Simulation summary

Task: estimate the r2SCAN result for the Σ15 (5-12)[11-2] symmetric tilt grain boundary in bcc Fe (remark: r2SCAN probably overstates its magnetism).
Answer: d_min(Fe-Fe) 2.38 Å